r2SCAN ΔSCF on r2SCAN+rVV10 geometries predicts that a surface Zn atom (bonded to 4 O, and to O of the adsorbate; 1.1 Å below the adsorbate-free surface's top heavy atom) beside the adsorbed product of the step OH* + CF3COOH → O2CCF3* + H2O on hydroxylated wz-ZnO(0001) (5.6 μ-OH nm⁻²) (coverage 0.92 per nm²) (remark: its lab check passed, but had no case like this; the slab has an unscreened polarization field; the product may have lower forms) has a ΔBE_final(Zn 2p3/2) vs. substrate peak of 0.37 eV.